Computed values

Compound & Symmetry & Theory & Remark & Energy relative to the composition-weighted average of Sr₂ZnSb₂ and Sr₂ZnP₂ in their Ibam forms [meV per atom] \\
\hline
Sr₂ZnSbP & #46 & AM05 & doubtful: it includes the strain energy of another functional's geometry & 38.36 \\